Calculated properties

crystal & space group & functional & result \\
\hline
monoclinic Ga$_3$In$_3$Se$_4$Te$_2$ & Cm, #8 & PET-MAD-S 1.6+D3(BJ) (machine-learned potential) & atomic volume 28.8 Å³ per atom \\
MgHg2S3 & Imm2 & HSE06 hybrid DFT & length of lattice vector a 4.142 angstrom; unit-cell edge length b 12.36 angstrom; lattice constant c 5.808 angstrom; theoretical density 5.825 g/cm^3; mean nearest-neighbor separation 2.490 angstrom \\